Simulation summary

the RPA on formation and cohesion (on r²SCAN's orbitals) run on Ba2(O2)F2 (space group C2/m) finished: RPA atomization energy per atom = 4.78 eV per atom, ACFDT-RPA formation energy = -3.12 eV per atom
DFT-r2SCAN run on CuCr2S4 (space group Fd-3m), (210) surface finished: specific surface energy = 0.93 J/m^2